Within LAK on r2SCAN geometries, an O atom (of a hydroxyl; neighbours Ga at 1.87 Å (which has 5 O), In at 2.10 Å (6 O); H at 0.995 Å; 1.0 Å from the defect) at interstitial H (charge +1; as a hydroxyl; nearest metals Ga at 2.3 Å, In at 2.6 Å, Ga at 2.6 Å, Zn at 2.7 Å and Ga at 2.9 Å) in amorphous InGaZnO4 (remark: such values missed their lab check; a learned potential made the glass) is found to have a C_Q(¹⁷O) of 5.90 MHz and an asymmetry parameter of the nuclear quadrupole interaction of 0.78.